{"formula": "antipolar orthorhombic (Pbca) HfO2 with Sm on 18.8% of the cation sites and compensating vacancies on 4.69% of the O sites", "case": "stress-free, one quasi-random Hf26Sm6O61 cell", "xc": "r2SCAN+rVV10", "remark": "a more distorted form of the stress-free antipolar phase is lower", "mean net Bader charge of Sm [e]": 2.20, "mean net Bader charge of Hf [e]": 2.71, "mean net Bader charge of O [e]": -1.37}